DFT results

formula & symmetry & functional & energy of mixing from BiSb3SeTe5 and BiAs3SeTe5 in the Cm structure [meV/atom] \\
\hline
monoclinic BiSbAs2SeTe5 & Cm & PBE+D3(BJ) & 17.96 \\